When a shorted capacitor of polar (Pca21) HfO2 (001) between Mo(110) electrodes (8 cation planes thick, bcc Mo strained to fit the film, abrupt single-domain model, polarization counted from cubic fluorite, with 1/2 O added and 1/2 H added for each outermost cation at its top interface, polarized away from the top interface) is calculated with RPBE on r2SCAN+rVV10 geometries (remark: not checked against measurements), the out-of-plane electric field E$_z$ inside the film (negative if antiparallel to P) is 2.3 MV/cm. We ran RPBE on r2SCAN+rVV10 geometries on a short-circuited Mo(110)/wurtzite Al$_{0.67}$Sc$_{0.33}$N(0001)/Mo(110) capacitor (8 cation planes thick, ordered alloy with zigzag chains of the rarer cation, bcc Mo strained to fit the film, single domain, with Ga in place of all the outermost cations at its top interface, polarized toward the top interface) (remark: not checked against measurements) and found that its out-of-plane electric field E$_z$ inside the film (negative if antiparallel to P) is 5.7 MV/cm. We ran r2SCAN+rVV10 on (0001)-oriented wurtzite Al$_{0.67}$Sc$_{0.33}$N between short-circuited titanium-terminated TiN(111) electrodes (8 cation planes thick, ordered alloy with zigzag chains of the rarer cation, rock-salt TiN strained to fit the film, abrupt single-domain model, with 1/3 H added for each outermost cation at its top interface, polarized away from the top interface) (remark: not checked against measurements; the electrode is strained by up to 5.6%) and found that its out-of-plane electric field E$_z$ inside the film (negative if antiparallel to P) is 5.9 MV/cm. We ran LDA on r2SCAN+rVV10 geometries on t-PbZr$_{0.5}$Ti$_{0.5}$O$_3$(001) (space group P4mm) between Co-terminated CoAl(001) electrodes in short circuit (17 cation planes thick, ending in (Zr,Ti)O2, ordered alloy, CsCl-type CoAl strained to fit the film, abrupt single-domain model) (remark: not checked against measurements; sensitive to spin; a band edge is near the Fermi level in r2SCAN+rVV10, so carriers may spill into the film) and found that its out-of-plane electric field E$_z$ inside the film (negative if antiparallel to P) is -3.3 MV/cm. We ran TASK on r2SCAN+rVV10 geometries on the Ag/o-HfO$_2$/Ag stack in short circuit ((001)-oriented Pca2_1 film, (111)-oriented metal) (8 cation planes thick, fcc Ag strained to fit the film, abrupt single-domain model, polarization counted from cubic fluorite) (remark: not checked against measurements) and found that its out-of-plane electric field E$_z$ inside the film (negative if antiparallel to P) is -0.3 MV/cm. When (001)-oriented tetragonal P4mm PbTiO$_3$ sandwiched between SrO-terminated SrRuO$_3$(001) (bottom) and Pd(001) (top), with the electrodes shorted (17 cation planes thick, ending in TiO2, cubic perovskite SrRuO3 and fcc Pd strained to fit the film, abrupt single-domain model, polarized away from the top interface) is calculated with PBEsol on r2SCAN+rVV10 geometries (remark: not checked against measurements; carriers spilled into the film in r2SCAN+rVV10, so barriers and fields reflect a pinned band edge, not the interface), the out-of-plane electric field E$_z$ inside the film (negative if antiparallel to P) is -3.5 MV/cm. When ferroelectric orthorhombic (Pca2_1) HfO$_2$(111) sandwiched between short-circuited Cr(111) electrodes (6 cation planes thick, bcc Cr strained to fit the film, abrupt single-domain model, polarization counted from cubic fluorite) is calculated with RPBE on r2SCAN+rVV10 geometries (remark: not checked against measurements; the electrode is strained by up to 5.6%; sensitive to spin), the out-of-plane electric field E$_z$ inside the film (negative if antiparallel to P) is 2.9 MV/cm. When a shorted metal/AlN/metal structure ((0001)-oriented wurtzite film, Ru(0001) electrodes) (8 cation planes thick, hcp Ru strained to fit the film, abrupt single-domain model, with 1/3 H added for each outermost cation at its top interface, polarized toward the top interface) is calculated with RPBE on r2SCAN+rVV10 geometries (remark: not checked against measurements), the out-of-plane electric field E$_z$ inside the film (negative if antiparallel to P) is 0.8 MV/cm. We ran PBEsol on r2SCAN+rVV10 geometries on the Hf/o-ZrO$_2$/Hf stack in short circuit ((001)-oriented Pca2_1 film, (0001)-oriented metal) (8 cation planes thick, hcp Hf strained to fit the film, abrupt single-domain model, polarization counted from cubic fluorite) (remark: not checked against measurements) and found that its out-of-plane electric field E$_z$ inside the film (negative if antiparallel to P) is -0.9 MV/cm. We ran LDA on r2SCAN+rVV10 geometries on an MFM capacitor at 0 V (ferroelectric: tetragonal P4mm BaTiO$_3$ (001), both electrodes: Pt (001)) (17 cation planes thick, ending in TiO2, fcc Pt strained to fit the film, abrupt single-domain model, with Al in place of all the outermost cations at its top interface, polarized toward the top interface) (remark: not checked against measurements; carriers spilled into the film in r2SCAN+rVV10, so barriers and fields reflect a pinned band edge, not the interface) and found that its out-of-plane electric field E$_z$ inside the film (negative if antiparallel to P) is -1.5 MV/cm. We ran r2SCAN+rVV10 on a short-circuited TiN(111)/Hf$_{0.5}$Zr$_{0.5}$O$_2$(001)/TiN(111) capacitor with a polar Pca2_1 film and Ti-terminated electrodes (8 cation planes thick, ordered alloy, rock-salt TiN strained to fit the film, single domain, polarization counted from cubic fluorite, with Al in place of all the outermost cations and 1/2 O removed for each outermost cation at its top interface, polarized toward the top interface) (remark: not checked against measurements; an interface reacted) and found that its out-of-plane electric field E$_z$ inside the film (negative if antiparallel to P) is -1.9 MV/cm. When the W/o-Hf$_{0.5}$Zr$_{0.5}$O$_2$/W stack in short circuit ((001)-oriented Pca2_1 film, (110)-oriented metal) (10 cation planes thick, ordered alloy, bcc W strained to fit the film, abrupt single-domain model, polarization counted from cubic fluorite) is calculated with TASK on r2SCAN+rVV10 geometries (remark: not checked against measurements), the out-of-plane electric field E$_z$ inside the film (negative if antiparallel to P) is 2.3 MV/cm. We ran r2SCAN+rVV10 on the Mo/o-Hf$_{0.5}$Zr$_{0.5}$O$_2$/Mo stack in short circuit ((001)-oriented Pca2_1 film, (110)-oriented metal) (8 cation planes thick, ordered alloy, bcc Mo strained to fit the film, abrupt single-domain model, polarization counted from cubic fluorite, with Al in place of the metal of the electrode's first plane at its top interface, polarized toward the top interface) (remark: not checked against measurements) and found that its out-of-plane electric field E$_z$ inside the film (negative if antiparallel to P) is -5.2 MV/cm. We ran RPBE on r2SCAN+rVV10 geometries on the Mo/o-ZrO$_2$/Mo stack in short circuit ((001)-oriented Pca2_1 film, (110)-oriented metal) (8 cation planes thick, bcc Mo strained to fit the film, abrupt single-domain model, polarization counted from cubic fluorite, with 1/2 O removed and 1/2 F added for each outermost cation at its top interface, polarized toward the top interface) (remark: not checked against measurements) and found that its out-of-plane electric field E$_z$ inside the film (negative if antiparallel to P) is 0.9 MV/cm. We ran PBEsol on r2SCAN+rVV10 geometries on a short-circuited Pt(111)/wurtzite Al$_{0.67}$Sc$_{0.33}$N(0001)/Pt(111) capacitor (8 cation planes thick, ordered alloy with zigzag chains of the rarer cation, fcc Pt strained to fit the film, abrupt single-domain model, with Hf in place of all the outermost cations at its top interface, polarized away from the top interface) (remark: not checked against measurements) and found that its out-of-plane electric field E$_z$ inside the film (negative if antiparallel to P) is -2.9 MV/cm. We ran LDA on r2SCAN+rVV10 geometries on a short-circuited TiB$_2$(0001)/ZrO$_2$(001)/TiB$_2$(0001) capacitor with a polar Pca2_1 film and Ti-terminated electrodes (8 cation planes thick, AlB2-type TiB2 strained to fit the film, abrupt single-domain model, polarization counted from cubic fluorite) (remark: not checked against measurements; the film became distorted at an interface) and found that its out-of-plane electric field E$_z$ inside the film (negative if antiparallel to P) is -1.8 MV/cm.